{"formula": "bcc Mo(211) with one surface Mo vacancy per cell", "case": "surface cell area 146 Å²", "xc": "r2SCAN meta-GGA", "remark": "not checked against measurements", "fraction of reflected electrons with conserved in-plane wavevector": 0.61, "probability of electron reflection into another band": 0.31}
{"formula": "gaseous OsOCl3⁻", "case": "singlet, anion of: trichlorooxoosmium", "xc": "ωB97X-D3(BJ)", "R_Os–O [Å]": 1.671, "distance from the osmium centre to a ligand chlorine atom [Å]": 2.304, "smallest angle between two Os–Cl bonds at the same Os atom [°]": 98, "largest ∠Cl–Os–Cl [°]": 99, "Cl-Os-O bond angle [°]": 119}
{"formula": "gaseous Fe(CO)5", "case": "name: pentacarbonyliron", "xc": "binary-encounter-Bethe (BEB) theory on Hartree-Fock orbitals with an ωB97M-V threshold", "remark": "not checked against measurements; its ionization threshold is unsure; Hartree-Fock's electronic state may differ from DFT's", "total ionisation cross section σ_ion for 10 eV electrons [Å²]": 0.306, "total ionisation cross section σ_ion for 12 eV electrons [Å²]": 0.647, "total ionisation cross section σ_ion for 15 eV electrons [Å²]": 1.17, "total ionisation cross section σ_ion for 20 eV electrons [Å²]": 2.77, "total ionisation cross section σ_ion for 30 eV electrons [Å²]": 7.47, "total ionisation cross section σ_ion for 50 eV electrons [Å²]": 12.5}
{"formula": "O interstitial in amorphous InGaZnO4 (cooling rate 270 K/ps)", "case": "at a site where it rests at charge 0 as a peroxide ion, with O bonded to Ga at 2.10 Å, In at 2.19 Å, Ga at 2.28 Å, and O bonded to In at 2.22 Å, In at 2.24 Å", "xc": "DD-PBE0", "remark": "a learned potential made the glass; not checked against measurements, and a related check on crystals missed; one site in one model; includes a lasting rearrangement of the glass", "(0/-2) thermodynamic transition level below the conduction band edge [eV]": 1.57, "(0/-2) thermodynamic transition level above the valence band edge [eV]": 2.01}